Computed values

Crystal	Symmetry	Case	Functional	Remark	Result
Y₄MgAg	P4/mmm	-	MACE-MPA-0 (machine-learned potential)	-	formation energy -0.13 eV per atom
PtAg3	Pm-3m	+1% uniaxial strain along [111]	HSE06 hybrid DFT	without LO-TO splitting	highest Γ-point phonon frequency 172 cm⁻¹
PSeCl	P2₁/m	-	rVV10	-	CBM effective mass 0.59 m_e
Mn₂Fe₃	C2/m	-	DFT (PBEsol)	-	aggregate compressional wave velocity V_P 6.631 km s⁻¹; polycrystalline shear wave velocity 3.399 km s⁻¹; Debye temperature (elastic) 514.6 K
In₃GaSe₄	R3m	-	HSE06+D3(BJ)	-	theoretical band gap 1.11 eV
Ca₂ScNbO₆	R3̄	lattice parameters set to Sr₂ScNbO₆ values	HSE06 hybrid DFT	-	⟨d_NN⟩ 2.091 Å; avg. NN distance at the Ca site (3 neighbors) 2.384 Å
HfZrS3Te	Cm	-1.5% biaxial strain in the (100) plane	r2SCAN+D3(BJ)	-	a-axis lattice constant 14.14 Å; lattice parameter b 3.678 Å; lattice parameter c 6.346 Å; mass density 5.553 g/cm^3; ⟨d_NN⟩ 2.583 Å; shortest center-to-vertex distance in the S coordination polyhedron 2.506 Å
Zn₂Cd₂Se₃Te	Pm	-	SG4	-	bulk elastic modulus 52 GPa
AlRhF₆	R3̄	-	r2SCAN0	-	theoretical band gap 5.77 eV
Sr3As2	P-3m1	-	WC	doubtful: it relaxed to a cell whose proportions differ from the given one's by over 8%	C13 31.65 GPa; C33 23.14 GPa; C44 29.48 GPa; Poisson's ratio (Voigt–Reuss–Hill average) 0.311; aggregate compressional wave velocity V_P 3.134 km s⁻¹; polycrystalline shear wave velocity 1.642 km s⁻¹
NbVAu₈	Cmmm	-	DFT (PBEsol)	-	electronic density of states near the Fermi level (within about 0.2 eV) 0.547 states/eV per atom; largest atomic spin magnetic moment 0.000 Bohr magnetons
MgScAuPt	P4mm	-	r2SCAN meta-GGA	-	in-plane ρλ product 10.45 10⁻¹⁶ Ω m²; out-of-plane (c-axis) ρλ product 8.323 10⁻¹⁶ Ω m²
Y2HfAs3	P-3m1	-	DFT (PBEsol)	-	ρ(300 K) 24.6 μΩ·cm
Er₂BiN₂	I4/mmm	lattice parameters set to Er₂BiO₂ values	LDA+U	-	total magnetic moment per atom 1.11 μB/atom
PbCaS₂	R3̄m	-	WC	-	frequency of the lowest Γ-point optical mode (negative values denote imaginary frequencies) 86.10 cm⁻¹
Sr₄Br₇Cl	P4̄3m	-	DFT-LDA	doubtful: it includes the strain energy of another functional's geometry	E_mix (ref. SrCl₂ and SrBr₂, both Fm3̄m) 6.747 meV atom⁻¹
Zn5S3Te2	C2	+3% uniaxial strain along [010]	HLE16	-	theoretical band gap 2.43 eV
InGa₂AsSb₂	P3m1	under biaxial strain of -4.5% in the (101̄0) plane	PBEsol+D3	-	theoretical band gap 0.00 eV
La₂RhNiB₂N₂	P4̄m2	-	r2SCAN meta-GGA	-	a-axis lattice constant 3.774 Å; lattice parameter c 7.567 Å; mass density 7.535 g/cm^3; ⟨d_NN⟩ 1.909 Å
NaLiGeF6	P312	-	r2SCAN meta-GGA	without LO-TO splitting	highest Γ-point phonon frequency 616 cm⁻¹
Sr3Zn3BiAs2H3	R3	at 5 GPa	DD-r2SCANH	-	theoretical smallest direct gap 2.144 eV
Pd₂AuCu	P4/mmm	-	EAM (force field)	-	C44 66.05 GPa; Poisson's ratio (Voigt–Reuss–Hill average) 0.377; aggregate compressional wave velocity V_P 4.082 km s⁻¹; polycrystalline shear wave velocity 1.812 km s⁻¹; Debye temperature (elastic) 249.0 K
LiTlMoF₆	P312	-	PET-OMat-S (machine-learned potential)	-	frequency of the lowest Γ-point optical mode (negative values denote imaginary frequencies) 42.76 cm⁻¹
AgZnAsS₄	I4̄	-	SevenNet-l3i5 (machine-learned potential)	-	cell volume per atom 22.4 Å^3/atom
LiBaBi	P6̄m2	-	DFT (PBEsol)	-	formation energy -0.83 eV per atom
KScTi₂O₆	Imm2	-	HSE06 hybrid DFT	-	cell volume per atom 11.0 Å^3/atom
MgCu₂SiS₂Se₂	Fmm2	-	SOGGA11	-	theoretical smallest direct gap 1.114 eV
Lu2PbI2	R-3m	-2.25% biaxial strain in the (0001) plane	optB88-vdW	-	cell volume per atom 33.9 Å^3/atom
Ta₃CrMo₂Co₃Pt₃	P1̄	-	HSE06 hybrid DFT	doubtful: it relaxed to a cell whose proportions differ from the given one's by over 8%	formation energy -0.33 eV per atom
CaYCuZn	F4̄3m	-	HSEsol	-	cell volume per atom 22.0 Å^3/atom
Ba₂Zn₂SiSn	P6̄m2	-	r2SCAN meta-GGA	doubtful	300 K lattice-scattering resistivity in the basal plane 46.04 μΩ·cm; phonon-limited resistivity along the c axis at 300 K 148.2 μΩ·cm; electron-phonon coupling strength λ 0.212; mean free path of electrons at 300 K 9.650 nm
Be₂CuAlTe₄	I4̄2m	-	DFT (PBEsol)	-	frequency of the lowest Γ-point optical mode (negative values denote imaginary frequencies) 74.84 cm⁻¹; ⟨ε_∞⟩ 8.671; mean long-wavelength refractive index 2.945; double refraction (n_e − n_o) 0.008